DFT results

Crystal  Symmetry  Method  Remark  Enthalpy of formation [eV atom⁻¹]
Sr2Ag2SiGe  P4mm, no. 99  HSE06  doubtful: it includes the strain energy of another functional's geometry  -0.3